Simulation summary

Q: What does PBEsol give for a (110) film of PtSi (about 8 Å thick, with Ge for the outermost Si)?
A: The work function φ is 4.71 eV.

Task: estimate the HSE06 result for a (10-10) film of TaPd3 (about 14 Å thick ({10-10} on the underlying hexagonal axes)).
Answer: work function φ 4.77 eV

Task: estimate the BEEF-vdW result for a (100)-oriented Pd₅Zn₂Al surface in I4/mmm, #139 (10.0 Å film).
Answer: work function φ 4.70 eV

Q: What does r2SCAN+D3(BJ) give for a (110)-oriented TaAu surface in P4/mmm, #123 (12.2 Å film)?
A: The work function φ is 4.38 eV.

Task: estimate the optB88-vdW result for a (110)-oriented Y₂PtIn surface in P4/mmm, #123 (12.5 Å film).
Answer: work function φ 3.02 eV

Task: estimate the r2SCAN result for a (010)-oriented Sc₆SiTe₅ surface in C2/m, #12 (6.1 Å film).
Answer: work function φ 3.35 eV

Q: What does HSE06 give for a (001)-oriented BaSnCuSe₃ surface in P2₁/m, #11 (8.6 Å film) (remark: doubtful: this k-mesh is coarse for a metal)?
A: The work function φ is 4.98 eV.

Task: estimate the PBEsol result for a (101)-oriented Sr₄Zn surface in I4/m, #87 (14.9 Å film).
Answer: work function φ 2.53 eV

Q: What does HSE06 give for a (100)-oriented ThAu₂Si₂ surface in I4/mmm, #139 (4.3 Å film)?
A: The work function φ is 4.12 eV.

Task: estimate the PBEsol result for a (100)-oriented YCuBi₂ surface in P4/nmm, #129 (6.7 Å film).
Answer: work function φ 4.05 eV

Q: What does r2SCAN give for a (110)-oriented ScVAu₄ surface in P4/mmm, #123 (9.7 Å film)?
A: The work function φ is 4.31 eV.

Q: What does HSE06 give for a sheet of Pt3SSe2Te3 in Cm (2 layers) (remark: doubtful)?
A: The work function φ is 5.60 eV.

Task: estimate the LDA result for the (100) surface of AgBiSTe in P4/nmm (11.7 Å film).
Answer: work function φ 5.06 eV

Q: What does r2SCAN give for a (110)-oriented MgIrRhAl surface in F4̄3m, #216 (4.3 Å film)?
A: The work function φ is 4.47 eV.

Q: What does PBEsol give for a (101̄1)-oriented TiAg₂ surface in P6/mmm, #191 (4.5 Å film)?
A: The work function φ is 4.30 eV.

Task: estimate the PBEsol result for a (100)-oriented SrGaN surface in P4/nmm, #129 (7.5 Å film).
Answer: work function φ 2.36 eV

Task: estimate the r2SCAN+D3(BJ) result for an atomically thin sheet of WReTe₄ in P1̄, #2 (2 layers).
Answer: work function φ 4.49 eV

Task: estimate the r2SCAN result for a (110)-oriented Ag₂SbTe₂Se surface in Cmc2₁, #36 (12.4 Å film).
Answer: work function φ 5.26 eV

Q: What does HSE06 give for a (110) film of CV2 (about 7 Å thick, with Mo for the outermost V)?
A: The work function φ is 3.31 eV.

Task: estimate the HSE06 result for a (100)-oriented CoCu₅Al surface in I4mm, #107 (5.2 Å film) (remark: doubtful: the cells may differ in a second way, such as a distortion that only some of them made, so their differences needn't come from the stated change).
Answer: work function φ 4.46 eV

Q: What does r2SCAN give for a (112̄0)-oriented Au₂Cu₂Sn₃Bi surface in P3m1, #156 (10.7 Å film)?
A: The work function φ is 4.37 eV.

Q: What does LDA give for a (101̄0)-oriented Sc₃FeIn₃Ge₂ surface in P6̄2m, #189 (18.3 Å film)?
A: The work function φ is 3.76 eV.

Task: estimate the HSE06 result for a (101̄0)-oriented Mn₅Ni surface in P6̄2m, #189 (3.7 Å film).
Answer: work function φ 4.60 eV

Q: What does r2SCAN give for a (101̄1)-oriented V₂Mo₃ surface in R3̄m, #166 (3.6 Å film)?
A: The work function φ is 3.77 eV.

Task: estimate the PBEsol result for the (110) surface of U2PtC2 in I4/mmm (9.8 Å film).
Answer: work function φ 2.85 eV

Task: estimate the HSE12 result for a (001) film of Nb (about 14 Å thick).
Answer: work function φ 4.74 eV

Q: What does PBEsol give for a (100)-oriented ordered Ta₀.₁₂₅Nb₀.₈₇₅ surface in I4/mmm, #139 (11.6 Å film)?
A: The work function φ is 4.65 eV.

Q: What does vdW-DF3-opt2 give for a (101̄0)-oriented Sc₄PtCu₂Ga surface in R3̄m, #166 (6.6 Å film)?
A: The work function φ is 3.65 eV.

Task: estimate the SG4 result for a (001)-oriented La₅Pt₂ surface in C2/c, #15 (3.6 Å film).
Answer: work function φ 2.58 eV

Task: estimate the LDA result for a (101̄0)-oriented CaMgPt₂Al₂ surface in P3̄m1, #164 (7.6 Å film).
Answer: work function φ 4.47 eV

Task: estimate the r2SCAN+rVV10 result for the (110) surface of Ti3Ni5 in P4/mmm (10.8 Å film).
Answer: work function φ 4.42 eV

Q: What does PBEsol give for a (110)-oriented RbUAuSe₃ surface in Cmcm, #63 (7.9 Å film)?
A: The work function φ is 4.00 eV.